DFT results

reaction Mo(CH2CHCH2)Cp(CO)2* → MoCp(CO)2* + CH2CHCH2* on Mo(111) / harmonic transition-state theory on r2SCAN+rVV10//rev-vdW-DF2 (remark: the same calculation in rev-vdW-DF2 missed its lab check on barriers; the barrier may be far too high, as the path may not begin at the reactant's lowest pose) / log10 of the forward rate constant in s⁻¹ at 200 °C: -0.7 / log10 of the forward rate constant in s⁻¹ at 300 °C: 2.0 / log10 of the forward rate constant in s⁻¹ at 400 °C: 3.9
H$_2$O* + O* → 2 OH* over the (10$\bar{1}$5) face of Ru at an initial O coverage of 8.9 nm⁻², periodic surface cell of 1.35 square nanometres / harmonic transition-state theory on rev-vdW-DF2 (remark: this method missed its lab check on clean surfaces' barriers; the layer rearranges into a higher form than its reference, and a lower one may exist; the search may have missed a lower arrangement of the layer) / log10(k$_f$/s⁻¹) at 200 °C, per site at unit coverages: 10.2 / log10(k$_f$/s⁻¹) at 300 °C, per site at unit coverages: 10.6 / log10(k$_f$/s⁻¹) at 400 °C, per site at unit coverages: 10.9 / log10 of the reverse rate constant in s⁻¹ at 300 °C, per site at unit coverages: 9.2
decomposition of adsorbed CCHCHCHCO to adsorbed CHCHCHC and adsorbed CO on the Rh(100) surface / harmonic transition-state theory on rev-vdW-DF2 (remark: this method missed its lab check on barriers) / log10 of the forward rate constant in s⁻¹ at 200 °C: 9.7 / log10 of the forward rate constant in s⁻¹ at 300 °C: 10.4 / log10 of the forward rate constant in s⁻¹ at 400 °C: 10.9 / log10 of the reverse rate constant in s⁻¹ at 300 °C, per site at unit coverages: 2.8
BF* + H* -> HF* + B* step on the Ir(100) slab / harmonic transition-state theory on RPBE//rev-vdW-DF2 / log10(k$_f$/s⁻¹) at 200 °C, per site at unit coverages: -7.7 / log10(k$_f$/s⁻¹) at 300 °C, per site at unit coverages: -4.1 / log10(k$_f$/s⁻¹) at 400 °C, per site at unit coverages: -1.5 / log10 of the reverse rate constant in s⁻¹ at 300 °C, per site at unit coverages: 6.9